| Compound | System | Functional | Remark | log10(r/s⁻¹) per free site from the gas at 1 Torr and 100 °C | log10(r/s⁻¹) per free site from the gas at 1 Torr and 200 °C | log10(r/s⁻¹) per free site from the gas at 1 Torr and 300 °C | log10(r/s⁻¹) per free site from the gas at 1 Torr and 400 °C |
|---|---|---|---|---|---|---|---|
| α-cristobalite SiO2(101) with 4.9 single silanols per nm² | reaction O-AlMeCl* + H → O-AlCl(CH2)* + H2 (hydrogen abstraction by a radical; following O-H* + AlMe2Cl → O-AlMeCl* + CH4; the grafted Al is bonded to one O and one OH of the surface), 1.63 nm² cell | transition-state theory on HSE06-D3(BJ)//r²SCAN+rVV10 | not checked against measurements | 1.6 | 2.1 | 2.5 | 2.7 |